First-principles data

Mo<sub>2</sub>STe<sub>3</sub> [#187], neutral S<sub>Mo</sub> center (site 2 of 3), 36-atom supercell, referenced to the pure elements / LDA (remark: doubtful: it includes the strain energy of another functional's geometry) / formation energy E<sub>f</sub>: 3.48 eV
Ru3IrCu2Al6 [P4/mmm], neutral O interstitial, 48-atom cell, from the pure elements / PBEsol / formation energy E<sub>f</sub>: -2.03 eV
HgZnS<sub>2</sub> [#6], neutral S<sub>i</sub> center, 24-atom supercell, referenced to the pure elements / SCAN (remark: doubtful: it includes the strain energy of another functional's geometry) / formation energy E<sub>f</sub>: 1.66 eV
BaCaN<sub>4</sub> [#5], neutral Ca<sub>Ba</sub> center, 24-atom supercell, referenced to the pure elements / r2SCAN / formation energy E<sub>f</sub>: 0.34 eV
GeSiO4 [P2221], neutral O vacancy (next to 1 Ge and 1 Si), 24-atom cell, from the pure elements / LDA (remark: doubtful: it includes the strain energy of another functional's geometry) / formation energy E<sub>f</sub>: 4.24 eV
Pb<sub>6</sub>SnSe<sub>4</sub>Te<sub>3</sub> [#8], neutral V<sub>Se</sub> center (site 2 of 4), 42-atom supercell, referenced to the pure elements / AM05 (remark: doubtful: it includes the strain energy of another functional's geometry) / formation energy E<sub>f</sub>: 2.28 eV
Zn<sub>6</sub>S<sub>5</sub>Se [#6], neutral V<sub>S</sub> center (site 5 of 5), 24-atom supercell, referenced to the pure elements / LDA (remark: doubtful: it includes the strain energy of another functional's geometry) / formation energy E<sub>f</sub>: 4.37 eV
InAl5P6 [C222], neutral In interstitial, 24-atom cell, from the pure elements / SevenNet-l3i5+D3(BJ) (machine-learned potential) / formation energy E<sub>f</sub>: 3.17 eV
LaZnAl [#62], neutral O<sub>i</sub> center, 24-atom supercell, referenced to the pure elements / LDA (remark: doubtful: it includes the strain energy of another functional's geometry) / formation energy E<sub>f</sub>: -4.78 eV
Y<sub>2</sub>Ni<sub>4</sub>CuP<sub>3</sub> [#115], neutral V<sub>P</sub> center (4-fold site), 40-atom supercell, referenced to the pure elements / r2SCAN / formation energy E<sub>f</sub>: 3.77 eV
Mn<sub>2</sub>FeGaC [#123], neutral Fe<sub>Ga</sub> center, 30-atom supercell, referenced to the pure elements / MACE-MPA-0 (machine-learned potential) / formation energy E<sub>f</sub>: 1.12 eV
In<sub>5</sub>NAs<sub>4</sub> [#82], neutral H<sub>i</sub> center, 30-atom supercell, referenced to the pure elements / BEEF-vdW (remark: doubtful: it includes the strain energy of another functional's geometry) / formation energy E<sub>f</sub>: 0.94 eV
Pb3SSeTe [P3m1], neutral Te vacancy (site 1 of 2), 36-atom cell, from the pure elements / PET-OMat-S (machine-learned potential) / formation energy E<sub>f</sub>: 1.78 eV
W<sub>3</sub>Mo<sub>3</sub>Ru<sub>7</sub> [#160], neutral V<sub>Ru</sub> center (next to 3 Mo, 5 Ru and 4 W), 52-atom supercell, referenced to the pure elements / optPBE-vdW (remark: doubtful: it includes the strain energy of another functional's geometry) / formation energy E<sub>f</sub>: 0.31 eV
Ta<sub>5</sub>VCN<sub>5</sub> [#156], neutral Vac<sub>Ta</sub> center (site 2 of 5), 48-atom supercell, referenced to the pure elements / r2SCAN / formation energy E<sub>f</sub>: 3.75 eV
Ba<sub>2</sub>Sr<sub>2</sub>Cu [#123], neutral Sr<sub>Ba</sub> center (14-fold site), 30-atom supercell, referenced to the pure elements / PBEsol / formation energy E<sub>f</sub>: -0.03 eV